Calculated properties

Experiment gives unstrained BaTiO3 (perovskite, P4mm) a band gap of 3.3 eV (approximate).
Q: What does HSE03 give for orthorhombic barium titanate (+1% biaxial strain in the (001) plane)?
A: The calculated E_gap is 3.52 eV.

Task: estimate the MACE-MPA-0 (machine-learned potential) result for Ti₄CN₃ in C2/m, monoclinic (+2% biaxial strain in the (010) plane).
Answer: elastic strain energy 13.05 meV per atom and average in-plane stress (σ_xx + σ_yy)/2 (tensile > 0) 10.45 GPa

Q: What does PBE+U give for ordered Hf₀.₅Zr₀.₂₅Ti₀.₂₅Se₂ in P4̄2m, tetragonal?
A: The V/N is 23.6 Å3/atom.

Q: What does WC give for ordered InSe₀.₂₅S₀.₇₅ in Pm, monoclinic?
A: The calculated lowest direct band-gap energy E_dir is 1.335 eV.